Simulation summary

| Formula | Case | Theory | Remark | Ionisation energy (from the bulk band edge, mean of both faces) [eV] |
|---|---|---|---|---|
| slab model of the tetragonal ZrO₂ (101) surface (P42/nmc, free-standing, 5 cation layers) | indices based on a 3.6 × 3.6 × 5.2 Å unit cell, F substituted for 4 O per 45 Å² on each face, 2 F per O removed | one-shot HSE06 on r2SCAN+rVV10 orbitals and geometries | this method missed its lab check; it may have no barrier to the lower form; only metastable; the k-mesh can miss a band edge | 8.91 |